DFT results

Formula  Symmetry  Case  Functional  Remark  Result
yttrium orthovanadate  I4_1/amd  substitutional chromium on the yttrium site (Cr_Y), on 1 of 8 sublattice sites  r2SCAN+rVV10  -  total magnetic moment per cell 3 μB; largest on-site spin moment 2.583 μB
CdCoC2O6  R-3  neutral carbon antisite on the cadmium site (C_Cd), 40-atom simulation cell  DFT-r2SCAN  -  total magnetic moment per cell 12 μB; largest on-site spin moment 2.648 μB
trirutile nickel tantalate  -  substitutional hafnium on the nickel site (Hf_Ni), on 1 of 4 sublattice sites  DFT-PBEsol  -  total magnetic moment per cell 4 μB; largest on-site spin moment 1.265 μB
lutetium scandium aluminum oxide Lu2ScAlO6  R3  neutral missing lutetium atom (v_Lu) (site 1 of 2), 40-atom simulation cell  PBEsol+SOC  -  total magnetic moment per cell 2.946 μB; largest on-site spin moment 0.262 μB; largest magnitude of the atomic orbital moment μL 0.083 μB
α-cadmium diphosphide  -  substitutional lithium on the cadmium site (Li_Cd), on 1 of 8 sublattice sites  DFT-r2SCAN  doubtful  total magnetic moment per cell 0.060 μB; largest on-site spin moment 0.008 μB
NaCr5Se8  C2/m  neutral Se interstitial, 28-atom cell  BLYP  -  total magnetic moment per cell 30 μB; largest on-site spin moment 2.837 μB
cesium titanium sulfide Cs4Ti3S14  C2/c  substitutional niobium on the titanium site (Nb_Ti) (8-fold site), on 1 of 6 sublattice sites  TASK  -  total magnetic moment per cell 1 μB; largest on-site spin moment 0.701 μB
TiSiC2  P3m1  substitutional boron on the silicon site (B_Si), on 1 of 9 sublattice sites  DFT-PBEsol  doubtful: the moment doesn't fit the electron count, so bands are partly filled on this k-mesh  total magnetic moment per cell 0.513 μB; largest on-site spin moment 0.028 μB
scandium(III) sulfide  Fddd  substitutional platinum on the scandium site (Pt_Sc) (site 1 of 2), on 1 of 16 sublattice sites  r2SCAN+D3(BJ)  -  total magnetic moment per cell 1 μB; largest on-site spin moment 0.425 μB
cubic CaSiO3 perovskite  Pm-3m  Re substituting for Si, 1 in 8  vdW-DF2  -  total magnetic moment per cell 3.003 μB; largest on-site spin moment 2.187 μB
Sn4GeS5Se5  -  neutral S vacancy (site 1 of 5) in a sheet, 30-atom cell  DFT-HSE06  doubtful  total magnetic moment per cell 0.000 μB; largest on-site spin moment 0.000 μB
tetragonal zirconia  -  substitutional silver on the zirconium site (Ag_Zr), on 1 of 8 sublattice sites  DFT-r2SCAN  -  total magnetic moment per cell 1 μB; largest on-site spin moment 0.282 μB
tungsten oxytetrachloride  I4  substitutional tantalum on the tungsten site (Ta_W), on 1 of 5 sublattice sites  r2SCAN+rVV10  -  total magnetic moment per cell 0.999 μB; largest on-site spin moment 0.136 μB
lithium arsenide  P6_3/mmc  neutral missing arsenic atom (v_As), 24-atom simulation cell  DFT-HSE06  doubtful  total magnetic moment per cell 0.500 μB; largest on-site spin moment 0.008 μB
FeGa5  I4/mcm  Si substituting for Ga (2-fold site), 1 in 20  DFT-HSE06  doubtful  total magnetic moment per cell 8.398 μB
GaAl3P2As2  Amm2  neutral missing arsenic atom (v_As), 32-atom simulation cell  SOGGA  doubtful  total magnetic moment per cell 0.443 μB; largest on-site spin moment 0.027 μB
pyrite-type magnesium peroxide  -  substitutional phosphorus on the magnesium site (P_Mg), on 1 of 8 sublattice sites  DFT-PBEsol  -  total magnetic moment per cell 2.999 μB; largest on-site spin moment 0.264 μB
AsP5  -  neutral P vacancy (site 4 of 5) in a sheet, 30-atom cell  DFT-PBEsol  -  total magnetic moment per cell 1 μB; largest on-site spin moment 0.212 μB
tetragonal lead titanate  -  substitutional ruthenium on the lead site (Ru_Pb), on 1 of 8 sublattice sites  r2SCAN+rVV10  -  total magnetic moment per cell 2 μB; largest on-site spin moment 1.442 μB
Sc2S2Se  Immm  substitutional titanium on the scandium site (Ti_Sc), on 1 of 18 sublattice sites  r2SCAN+D3(BJ)  -  total magnetic moment per cell 1 μB; largest on-site spin moment 0.788 μB
tungsten vanadium oxide WV2O6  P4_2/mnm  substitutional manganese on the tungsten site (Mn_W), on 1 of 4 sublattice sites  HSE12s  -  total magnetic moment per cell 17 μB; largest on-site spin moment 3.690 μB
L12 FePd3  Pm-3m  Ta substituting for Pd, 1 in 24  DFT-PBEsol  doubtful  total magnetic moment per cell 30.92 μB
Li2O  Fm-3m  P substituting for O, 1 in 16  WC  -  total magnetic moment per cell 1 μB; largest on-site spin moment 0.303 μB
Ge5Si2  Cm  neutral missing germanium atom (v_Ge) (site 7 of 10), 42-atom simulation cell  DFT (LDA)  doubtful  total magnetic moment per cell 0.000 μB
β-magnesium molybdate  C2/m  substitutional silver on the molybdenum site (Ag_Mo) (site 1 of 2), on 1 of 4 sublattice sites  DFT-PBEsol  -  total magnetic moment per cell 3 μB; largest on-site spin moment 0.659 μB
CaZnSi2N4  I-4  neutral missing calcium atom (v_Ca), 40-atom simulation cell  r2SCAN+D3(BJ)-ATM  -  total magnetic moment per cell 2 μB; largest on-site spin moment 0.186 μB
wolframite-type InVO4  P2/c  Ga substituting for V, 1 in 4  r2SCAN+D3(BJ)  -  total magnetic moment per cell 2 μB; largest on-site spin moment 0.737 μB
Fe2NiAl3  P4/mmm  Pb substituting for Al (next to 6 Al and 8 Fe), 1 in 12  AM05  doubtful  total magnetic moment per cell 1.722 μB
thorium nitride chloride  P4/nmm  substitutional selenium on the chlorine site (Se_Cl), on 1 of 16 sublattice sites  r2SCAN+D4  -  total magnetic moment per cell 1 μB; largest on-site spin moment 0.172 μB
RbBr2Cl  P-1  substitutional selenium on the bromine site (Se_Br) (4-fold site), on 1 of 12 sublattice sites  r2SCAN+SOC  -  total magnetic moment per cell 0.975 μB; largest on-site spin moment 0.432 μB; largest magnitude of the atomic orbital moment μL 0.019 μB
yttrium orthoaluminate  Pnma  substitutional barium on the yttrium site (Ba_Y), on 1 of 8 sublattice sites  DFT-r2SCAN  -  total magnetic moment per cell 1 μB; largest on-site spin moment 0.188 μB
Ruddlesden-Popper barium orthostannate  -  substitutional carbon on the oxygen site (C_O) (next to 1 Sn), 5% C doping  DFT-r2SCAN  -  total magnetic moment per cell 2 μB; largest on-site spin moment 1.216 μB